LAK predicts that Mg$_3$CdZn$_2$O$_6$ [Cm, #8] ((001) in-plane biaxial strain of +2%, no out-of-plane cell relaxation) has a mean electron effective mass of 0.29 m_e. GGA-PBE gives Mg$_4$SnSiO$_8$ [F-43m, #216] (+1.5% isotropic strain within the (001) plane) a mean electron effective mass of 0.32 m_e. r²SCAN predicts that CsRbZrCl$_6$ [F-43m, #216] (remark: doubtful) has a mean electron effective mass of 2.51 m_e. GGA-PBEsol predicts that Cd$_2$WMoO$_8$ [P2, #3] (under uniaxial strain of +2.4% in the [001] direction, other dimensions fixed) (remark: doubtful: the k-points may have missed a band edge, or a crossing of bands) has a mean electron effective mass of 1.56 m_e. GGA-PBEsol gives GaAlO$_3$ [R3c, #161] (under uniaxial strain of +3% in the [0001] direction, other dimensions fixed) a mean electron effective mass of 0.31 m_e. r²SCAN predicts that HfZr$_2$SiO$_8$ [R-3m, #166] has a mean electron effective mass of 1.37 m_e. SCAN gives InGa$_2$AlO$_6$ [R3, #146] (under uniaxial strain of +1% in the [1-100] direction, other dimensions fixed) a mean electron effective mass of 0.26 m_e. GGA-PBE gives NaScSn$_2$O$_6$ [C2/m, #12] a mean electron effective mass of 0.38 m_e. GGA-PBE gives ScTaO$_4$ [P2$_1$, #4] (+0.5% uniaxial deformation along [100]) (remark: doubtful) a mean electron effective mass of 2.55 m_e. WC predicts that MgZnSeTe [Pmm2, #25] (+1% isotropic strain within the (001) plane) has a mean electron effective mass of 0.13 m_e. GGA-PBEsol gives thortveitite (Sc$_2$Si$_2$O$_7$) (-2% isotropic strain within the (001) plane) a mean electron effective mass of 1.93 m_e. GGA-PBEsol predicts that KAg$_2$Cl$_3$ [Immm, #71] has a mean electron effective mass of 0.32 m_e. GGA-PBEsol predicts that CdGeO3 [R-3c] (+2% biaxial strain in the (0001) plane, other dimensions held) has a mean electron effective mass of 0.15 m_e. GGA-PBE predicts that BeCd$_2$HgS$_4$ [Pm, #6] has a mean electron effective mass of 0.15 m_e. optB88-vdW gives CdMg$_5$Te$_6$ [C2, #5] a mean electron effective mass of 0.40 m_e. GGA-PBEsol predicts that GaAlCO [P6$_3$mc, #186] has a mean electron effective mass of 0.25 m_e. DFT-LDA predicts that Mg$_2$Cd$_2$ZnHgTe$_6$ [C2, #5] ((100) in-plane biaxial strain of +1%, no out-of-plane cell relaxation) has a mean electron effective mass of 0.08 m_e. vdW-DF-C09 predicts that Ga$_3$AlN$_4$ [Pm, #6] (under uniaxial strain of +2.4% in the [010] direction, other dimensions fixed) has a mean electron effective mass of 0.20 m_e. GGA-PBE gives t-LaNbO$_4$ ((001) in-plane biaxial strain of +1.5%, no out-of-plane cell relaxation) (remark: doubtful) a mean electron effective mass of 3.76 m_e. optB88-vdW gives defect chalcopyrite ZnGa$_2$Se$_4$ (+2.25% shear, axes [110] and [001]) a mean electron effective mass of 0.12 m_e. vdW-DF-C09 predicts that CuBiO$_2$ [Immm, #71] (-0.75% isotropic strain within the (010) plane) has a mean electron effective mass of 0.33 m_e. AM05 gives Ga$_2$In$_3$AlN$_6$ [Pmm2, #25] (P = 4 GPa) (remark: doubtful: the gap is so narrow that the bands may be inverted) a mean electron effective mass of 0.25 m_e. GGA-PBEsol gives Sc$_2$InGaS$_6$ [Cm, #8] (+2% isotropic strain within the (001) plane) a mean electron effective mass of 0.85 m_e. GGA-PBEsol predicts that Sc$_3$BN$_4$ [Pm, #6] (P = 9 GPa) has a mean electron effective mass of 0.87 m_e.